Computed values

formula; space group; case; functional; result; experiment
palladium boride Pd2B; I4/mcm; -; GGA-PBE; "density 10.34 g/cm³; mean distance to the nearest neighbour 2.341 Å; lattice constant a 5.416 Å; lattice constant c 4.895 Å; mean distance from the Pd site to its 15 nearest neighbours 2.745 Å"; Pd2B (orthorhombic, Pnnm): density 9.93 g/cm³ (theoretical density)
PtRu2 intermetallic; P-3m1; -; GGA-PBEsol; "density 15.79 g/cm³; mean distance to the nearest neighbour 2.610 Å; lattice constant a 2.695 Å; lattice constant c 6.642 Å; mean distance from the Ru site to its 12 nearest neighbours 2.684 Å"; -
copper platinum tungsten oxide Cu2PtWO6; R-3; -; GGA-PBEsol; "density 9.496 g/cm³; lattice constant a 5.167 Å; mean distance from the Pt site to its 6 nearest neighbours 2.033 Å"; -
strontium zirconium ruthenium oxide Sr2ZrRuO6; C2/m; -; GGA-PBEsol; "density 6.017 g/cm³; mean distance to the nearest neighbour 2.095 Å; lattice constant a 9.769 Å; lattice constant b 5.643 Å; lattice constant c 5.693 Å; β of the conventional cell 125.4 °"; -
magnesium cadmium cobalt oxide MgCdCo4O8; F-43m; -1.5% equibiaxial strain in (110); GGA-PBE; "density 5.875 g/cm³; mean distance to the nearest neighbour 1.937 Å; shortest distance from Mg to its first shell of neighbours 1.992 Å; longest distance from Mg to its first shell of neighbours 2.014 Å; strain normal to the (110) plane 1.495 %"; -
titanium aluminum ruthenium oxide Ti2AlRuO6; R3; -; GGA-PBE; "density 5.225 g/cm³; mean distance to the nearest neighbour 1.936 Å; lattice constant a 4.998 Å; lattice constant c 14.10 Å; mean distance from the Ti site to its 6 nearest neighbours 2.035 Å"; -
platinum cobalt silicide PtCo7Si4; Pmm2; -; GGA-PBEsol; "density 9.096 g/cm³; mean distance to the nearest neighbour 2.301 Å; lattice constant a 3.653 Å; lattice constant b 4.826 Å; lattice constant c 7.454 Å; mean distance from the Co site to its first shell of neighbours 2.510 Å"; -
CSiSnTa; Pmm2; -; GGA-PBEsol; "density 8.531 g/cm³; mean distance to the nearest neighbour 2.130 Å; lattice constant a 2.956 Å; lattice constant b 3.063 Å; lattice constant c 7.304 Å; mean distance from the Ta site to its 2 nearest neighbours 2.682 Å"; -
HfV5CN5; P3m1; -; GGA-PBE; "density 7.585 g/cm³; mean distance to the nearest neighbour 2.098 Å; lattice constant a 2.848 Å; lattice constant c 16.06 Å; mean distance from the V site to its 6 nearest neighbours 2.093 Å"; -
indium gallium aluminum arsenide InGaAlAs3; P3m1; -; GGA-PBEsol; "density 4.917 g/cm³; mean distance to the nearest neighbour 2.479 Å; lattice constant a 4.110 Å; lattice constant c 10.07 Å; mean distance from the As site to its 4 nearest neighbours 2.519 Å"; -
platinum silicide PtSi; P2_13; -; GGA-PBEsol; "density 12.60 g/cm³; mean distance to the nearest neighbour 2.446 Å; lattice constant a 4.900 Å; mean distance from the Pt site to its 13 nearest neighbours 2.873 Å"; PtSi (orthorhombic, Pnma): density 12.4 g/cm³ (298 K)
PdFe2 intermetallic; P-3m1; -; GGA-PBEsol; "density 9.489 g/cm³; mean distance to the nearest neighbour 2.583 Å; lattice constant a 2.629 Å; lattice constant c 6.378 Å; mean distance from the Fe site to its 12 nearest neighbours 2.614 Å"; -